DFT results

Formula  Space group  Case  Method  Average binding energy of interstitial Li [eV per atom]  Average Li intercalation voltage [V]  Volume expansion upon Li insertion [%]  Number of Li atoms inserted per formula unit  Energy above competing phases after full Li insertion [meV per atom]
NiGaF6  #2  element: Li  r2SCAN+U  6.08  6.08  11.5  1  36
AlCrVO7  #2  element: Li  DFT (r2SCAN)  3.05  3.05  -0.5  1  70
MnF4  #109  element: Li  r2SCAN+U  5.54  5.54  11.2  0.5  28